Simulation summary

- methylated amorphous SiO2 with 2.8 Si-CH3/nm² and 1.4 OH/nm² (model of SiOCH), reaction OH* + Si(OH)(OtBu)3 → C12H27O4Si* + H2O (Si(OH)(OtBu)3 = tris(tert-butoxy)(hydroxy)silane), 1.45 nm² slab cell, gas phase at 10 Pa: transition-state theory on ωB97M-V//r²SCAN+rVV10 (remark: r2SCAN+rVV10 missed its lab check on sticking probabilities; one patch of a glass that a learned potential made; the slab may have a lower form; with estimated vibrations) log10 of the forward rate constant from the adsorbed state (s⁻¹) at 250 °C -2.0
- amorphous Al2O3 with 7.2 OH/nm², reaction O-[C3H9Si]* + Mo(MeCp)(CO)2(NO) → O-Mo(CO)2(NO)* + [C3H9Si]MeCp (Mo(MeCp)(CO)2(NO) = dicarbonyl(methylcyclopentadienyl)(nitrosyl)molybdenum) at a full inhibitor layer of (dimethylamino)trimethylsilane (bound by SiMe3(NMe2) + H* → SiC3H9* + C2H7N; 2.7 per nm²), less one molecule per cell,, 1.11 nm² slab cell, gas phase at 10 Pa: transition-state theory on ωB97M-V//r²SCAN+rVV10 (remark: not checked against measurements; one patch of a glass that a learned potential made; the slab has a lower form; with estimated vibrations) log10 of the forward rate constant from the adsorbed state (s⁻¹) at 250 °C -21.5
- bare TiN(100) slab, reaction MoOCl4 → MoOCl3* + Cl* at a full inhibitor layer of butylphosphonic acid (bound by BuPO3H2 → PC4H10O3* + ½ H2; 5.6 per nm²), less one molecule per cell,, 1.78 nm² slab cell, gas phase at 10 Pa: transition-state theory on optB88-vdW//r²SCAN+rVV10 (remark: not checked against measurements; each molecule is taken to wait as the bound ion; from a constrained structure, not a true saddle; its electronic state is in doubt; the adsorbed precursor is ionized, so this holds only at about one per cell; with estimated vibrations) log10 of the forward rate constant from the adsorbed state (s⁻¹) at 400 °C 5.7
- non-crystalline Si3N4 with 4.3 surface NH2 and 4.3 surface NH per square nanometer, reaction RuO4 → RuO4* (in which the surface's Si-N bond parts) at a full inhibitor layer of benzotriazole (bound by benzotriazole + NH2* → C6H4N3* + NH3; 3.4 per nm²), less one molecule per cell,, 1.16 nm² slab cell, gas phase at 10 Pa: transition-state theory on rev-vdW-DF2//r²SCAN+rVV10 (remark: not checked against measurements; from a constrained structure, not a true saddle; its edge-sharing tetrahedra may be unusually reactive; one patch of a glass that a learned potential made; the slab has a lower form; with estimated vibrations) log10 of the forward rate constant from the adsorbed state (s⁻¹) at 250 °C -31.1
- clean Ru(0001) surface, reaction Hf(NEtMe)4 → Hf(NEtMe)3* + NEtMe* (Hf(NEtMe)4 = tetrakis(ethylmethylamido)hafnium) at a full inhibitor layer of acetylacetone (enol) (bound by Hacac → C5H7O2* + ½ H2; 2.5 per nm²), 1.57 nm² slab cell, gas phase at 10 Pa: transition-state theory on rev-vdW-DF2//r²SCAN+rVV10 (remark: not checked against measurements; the inhibitors move aside, over an unknown barrier; with estimated vibrations) log10 of the forward rate constant from the adsorbed state (s⁻¹) at 250 °C -7.8
- amorphous HfO2 with 6.7 OH/nm², reaction O-H* + HfI4 → O-HfI3* + HI at a full inhibitor layer of ethanol (bound by EtOH + OH* → C2H5O* + H2O; 5.9 per nm²), less one molecule per cell,, 1.19 nm² slab cell, gas phase at 10 Pa: transition-state theory on optB88-vdW//r²SCAN+rVV10 (remark: not checked against measurements; a lower path may exist; an unconfirmed saddle; one patch of a glass that a learned potential made; with estimated vibrations) log10 of the forward rate constant from the adsorbed state (s⁻¹) at 250 °C -1.4
- H-passivated Si(100)-2×1 with each dimer atom bonded to one H, reaction Si-H* + SiH2I2 → Si-SiH2I* + HI, 1.18 nm² slab cell, gas phase at 10 Pa: transition-state theory on HSE06-D3(BJ)//r²SCAN+rVV10 (remark: r2SCAN+rVV10 missed its lab check on sticking probabilities; an upper limit; other bonds change too; the saddle may be that of another motion; with estimated vibrations) log10 of the forward rate constant from the adsorbed state (s⁻¹) at 250 °C -1.7
- clean Mo(110) surface, reaction triazole → C2H2N3* + H* (by C-H scission; triazole = 1,2,4-triazole), 1.12 nm² slab cell, gas phase at 10 Pa: transition-state theory on optB88-vdW//r²SCAN+rVV10 (remark: r2SCAN+rVV10 missed its lab check on sticking probabilities; with estimated vibrations) log10 of the forward rate constant from the adsorbed state (s⁻¹) at 250 °C 6.3
- bare W(110), reaction [CH3O3S]* + HfCl4 → Cl* + [CH3O3S]HfCl3* at a full inhibitor layer of methanesulfonic acid (bound by MeSO3H → CH3SO3* + ½ H2; 6.1 per nm²), 1.48 nm² cell, gas at 10 Pa: transition-state theory on rev-vdW-DF2//r²SCAN+rVV10 (remark: not checked against measurements; with estimated vibrations) log10 of the forward rate constant from the adsorbed state (s⁻¹) at 250 °C -13.4
- clean Cu(111) surface, reaction HfCp(NMe2)3 → Hf(C5H5)(NMe2)2* + NMe2* (HfCp(NMe2)3 = (cyclopentadienyl)tris(dimethylamido)hafnium) at a full inhibitor layer of ethanethiol (bound by EtSH → C2H5S* + ½ H2; 6.1 per nm²), less one molecule per cell,, 1.48 nm² slab cell, gas phase at 10 Pa: transition-state theory on optB88-vdW//r²SCAN+rVV10 (remark: not checked against measurements; a surface atom is drawn up, over an unknown barrier; from a constrained structure, not a true saddle; with estimated vibrations) log10 of the forward rate constant from the adsorbed state (s⁻¹) at 250 °C -14.9